First-principles data

Calculations on a neutral As atom on Si's site in strained Si(001)-2x1:H (+1.5% in-plane, negative for compression) (2.44 nm² supercell) with rev-vdW-DF2//r2SCAN+rVV10 (remark: r2SCAN+rVV10 missed its lab check) yield a segregation energy from the ninth atomic layer to the sixth atomic layer (negative if favourable) of 0.00 eV and a segregation energy from the ninth atomic layer to the top atomic layer, with that site's H gone to the gas as ½ H2 (negative if favourable) of -0.86 eV. With r2SCAN+rVV10 on r2SCAN geometries, we obtain for an additional Cu atom in F-doped silica glass (SiOF) with 7% F (charge q = +1, average of all cells) (remark: not checked against measurements; the glass is a bond-switching model) a barrier to migrate 10 Å from its lowest site of 0.62 eV. With scalar-relativistic r2SCAN, we obtain for a neutral Mg atom interacting with a neutral Lu atom in vacuum (for the lowest-energy unrestricted determinant found) a net number of unpaired spins (0.25 Å apart) of 1, a net number of unpaired spins (0.3 Å apart) of 1, a net number of unpaired spins (0.35 Å apart) of 1, a net number of unpaired spins (0.4 Å apart) of 1, a net number of unpaired spins (0.45 Å apart) of 1 and a net number of unpaired spins (0.5 Å apart) of 1. Calculations on CHCHCH(a) → C2H2(a) + CH(a), NiSi(111), Ni/Si termination with rev-vdW-DF2 (remark: this method missed its lab check; a much lower path may exist) yield an activation barrier from the adsorbed reactant of 1.60 eV. With rev-vdW-DF2, we obtain for the reaction Ru(acac)2* → Ru(acac)* + acac* on Ru/Si-terminated CsCl-type RuSi(110) (acac: acetylacetonate) (remark: this method missed its lab check; the surface itself rearranges; DFT didn't follow the whole path) an activation barrier from the adsorbed reactant of 0.99 eV. Calculations on the formation of NH* and OH* from NH2* and O* on the Si-terminated (011) facet of IrSi (unit cell with b < a < c) with optB88-vdW//rev-vdW-DF2 (remark: the same calculation in rev-vdW-DF2 missed its lab check; a lower minimum lies just before the saddle) yield an activation barrier from the separately adsorbed reactants of 0.12 eV. Calculations on a homonuclear pair of neutral iron atoms in isolation (lowest state found, head-on (180° c.m. scattering), c.m. energies) with scalar-relativistic CCSD(T) (remark: not checked against measurements; less sure, as one determinant describes the pair poorly) yield a distance of closest approach (at 1 eV) of 1.762 Å and a distance of closest approach (at 3 eV) of 1.562 Å. With HSE06 on r2SCAN geometries, we obtain for the 24 Zn atoms in amorphous InGaZnO4 (defect-free, quenched sample 2) (remark: such values missed their lab check; a learned potential made the glass) a mean size of the quadrupole coupling C_Q of ⁶⁷Zn (over all) of 24.2 MHz and a mean size of the quadrupole coupling C_Q of ⁶⁷Zn (over the 21 bonded to 4 O) of 25.7 MHz. With r2SCAN + transition-state theory, we obtain for oxygen vacancy (V_O) in amorphous gallium zinc oxide with Ga:Zn = 2:1 (independent structural model 6 with 168 atoms) (remark: a learned potential made the glass; not checked against measurements) a log10 of the defect's diffusivity in cm²/s (at 100 °C, Fermi level at the conduction band minimum, with trapping at charge 0) of -25.6, a log10 of the defect's diffusivity in cm²/s (at 200 °C, Fermi level at the conduction band minimum, with trapping at charge 0) of -20.1, a log10 of the defect's diffusivity in cm²/s (at 300 °C, Fermi level at the conduction band minimum, with trapping at charge 0) of -16.6 and a log10 of the defect's diffusivity in cm²/s (at 400 °C, Fermi level at the conduction band minimum, with trapping at charge 0) of -14.1. Calculations on a Ga atom (bonded to 4 O at 1.85 Å) in indium gallium oxide (amorphous, 1 In per 5 Ga) (defect-free, melt-quenched sample 2) with LAK on r2SCAN geometries (remark: such values missed their lab check; a learned potential made the glass) yield a quadrupole coupling C_Q of ⁷¹Ga of 16.7 MHz. Calculations on Mo on Si's site in 3C-SiC [F-43m] with DD-RSH-CAM yield a distance from the Mo atom to its nearest neighbour, C (charge +2) of 1.94 Å, a displacement of the Mo atom from the lattice site (charge +2) of 0.01 Å, a distance from the Mo atom to its nearest neighbour, C (charge +1) of 1.98 Å, a displacement of the Mo atom from the lattice site (charge +1) of 0.00 Å, a distance from the Mo atom to its nearest neighbour, C (charge 0) of 2.01 Å and a displacement of the Mo atom from the lattice site (charge 0) of 0.00 Å. With DFT (LDA), we obtain for Y-substituted polar orthorhombic ZrO2 with Y on 6.25% of cation sites and 1.56% of the O sites vacant to compensate it ((111) layer strained biaxially by -1%, random alloy modelled by a single Zr30Y2O63 SQS, no domain walls, long axis as 1 and polarization direction as 3, fluorite taken as the nonpolar reference) (remark: not checked against measurements) a piezoelectric constant e33 of -1.85 C/m², a piezoelectric constant e31 of -0.53 C/m², a piezoelectric constant e32 of -1.69 C/m², a piezoelectric constant e15 of -0.04 C/m² and a piezoelectric constant e24 of 0.80 C/m². Calculations on a free-standing ZrO2 slab (parent phase: monoclinic P21/c, orientation: (011), cation layers: 3) (clean slab) with PBEsol on r2SCAN+rVV10 geometries (remark: not checked against measurements) yield a surface energy (mean of both faces) of 1.6 J/m², an energy relative to the bulk monoclinic (P21/c) phase of 1248.7 meV per cation and a magnitude of the difference between its faces' vacuum levels of 0.60 eV. Calculations on the gas-phase reaction Nb((CH3)3CN)(N(CH3)2)3 → Nb((CH3)3CN)(CH3NCH2)(N(CH3)2) + HN(CH3)2 with CCSD(T)//PBE0-D3(BJ) (remark: the same calculation in ωB97M-V missed its lab check on main-group barriers; the saddle lies below the separated products) yield an activation enthalpy at 298 K (one step) of 146.1 kJ/mol. With ωB97M-V/SMD//B3LYP-D4 with no outer waters, we obtain for the monoanion [ZnF3(H2O)2]⁻ in water solution (TBP geometry, singlet) an intrinsic atomic orbital charge on Zn of 1.59 e, a mean intrinsic atomic orbital charge per F ligand of -0.89 e, a mean intrinsic atomic orbital charge per water ligand of 0.04 e and an intrinsic atomic orbital charge on the most positive H of 0.423 e. Calculations on a threefold-coordinated N with a dangling bond (bonded to two Si and one Ga) near Si3N4/GaN interfaces on polar GaN faces (interface 1, GaN (0001) (Ga face)/amorphous Si3N4, d = 1.1 Å into the Si3N4) with DFT (r2SCAN) (remark: one site in one model; the same calculation in HSE06 missed its lab check) yield a transition level above valence band of GaN (0/-1) of 1.14 eV. With r2SCAN+rVV10, we obtain for SiMe2(NMe2)2 adsorbed on bare Ir(111) (molecular adsorption, coverage 0.98 nm⁻²) a net Bader charge on the adsorbate of 0.27 e and a work function change on adsorption of -2.30 eV. With HSE06 on r2SCAN geometries, we obtain for an In atom (bonded to 6 O; 3.08 Å from the defect) at interstitial H (charge -1; as a hydroxyl; nearest metals In at 2.6 Å, Ga at 2.6 Å, In at 2.8 Å, In at 2.8 Å and In at 3.1 Å) in indium gallium oxide (amorphous, 3 In per 1 Ga) (remark: such values missed their lab check, which had only other elements; a learned potential made the glass; it may ionize in a larger cell; metals trap two of the electrons, and in HSE06 such forms are almost never as stable as charge +1; includes a lasting rearrangement of the glass) a quadrupole coupling C_Q of ¹¹⁵In of 121 MHz. Calculations on RhF6_ads + H_ads → RhF5_ads + HF_ads over MnP-type RhSi(011) with Si termination (cell axes b < a < c) with r2SCAN+rVV10//rev-vdW-DF2 (remark: this method puts whole depositions too far uphill) yield a reaction energy (each species adsorbed separately) of -1.24 eV. Calculations on an In atom (neighbours O at 2.03, 2.06, 2.10 and 2.14 Å; nearest metal Ga at 3.41 Å; 4.33 Å from the defect) at an O vacancy (charge +1; the missing O was bonded to 4 In; nearest metals In at 1.8 Å, In at 2.1 Å, In at 2.2 Å, In at 2.6 Å and In at 3.6 Å) in amorphous In-Ga-Zn oxide (In:Ga:Zn = 4:1:1) with LAK on r2SCAN geometries (remark: a learned potential made the glass; this form is never the stable one in HSE06) yield a net s spin on the atom (in its PAW sphere) of 0.002 electrons, a net p spin on the atom (in its PAW sphere) of 0.001 electrons and a net d spin on the atom (in its PAW sphere) of 0.000 electrons. With DD-PBE0 on HSE06 geometries, we obtain for a vacancy of Al next to interstitial H in alpha-Al2O3 [R-3c] (charge -1, spin 1/2, about C1 symmetry, nucleus: Al with 6 O at 1.75 to 2.08 Å, 1.94 Å from the atom with the most spin) a quadrupole coupling eQVzz/h of ²⁷Al of -5.91 MHz and a net spin on the atom (in its Voronoi cell) of -0.006 electrons. Calculations on Sc-substituted polar orthorhombic ZrO2 with Sc on 6.25% of cation sites and 1.56% of the O sites vacant to compensate it (Zr30Sc2O63 SQS (one configuration), (001) film strained biaxially by +2%, collective polarization reversal, o-t-o path) with DFT (LDA) (remark: not checked against measurements; the tetragonal structure is no minimum here, so the path may pass by others) yield an energy of the reversed state relative to the start, with the dopants left in place of 4.2 meV per formula unit and a spontaneous polarization (half the charge switched along c) of 46.7 μC/cm². Calculations on an F atom (in F3S; bonded to S; one of 3 alike) of reacted SF4 (split into F3S (on Ru) and F (on Ru)) on Ru(0001)-p(2×2)-O (θ = 1/4, hcp sites) (surface concentration Γ = 0.99 nm⁻²) with PBEsol ΔSCF on r2SCAN+rVV10 geometries (remark: not checked against measurements; other products may be lower) yield a core-level F 1s binding-energy shift (relative to F bonded to S in gaseous SF4, the mean over its unlike such atoms, after adding the adsorbate-free surface's work function) of -2.55 eV. With r2SCAN+rVV10, we obtain for oxygen-deficient tetragonal ZrO2 (P42/nmc), 3.12% of O sites vacant with no charge compensation (Zr32O62 supercell in its lowest-energy orientation, clamped to the 0% biaxially strained (111) plane of the polar phase) (remark: not checked against measurements) a shortest edge of the pseudocubic cell of 5.075 Å, a middle edge of the pseudocubic cell of 5.077 Å and a longest edge of the pseudocubic cell of 5.205 Å.